| Crystal | Symmetry | Theory | Result |
|---|---|---|---|
| rhombohedral AlAsInP | #160 | mBJ+SOC | calculated band gap Eg 2.03 eV |
| Ta5Nb3Au2 | Amm2 | HSE06 | volume 17.8 Å³ per atom |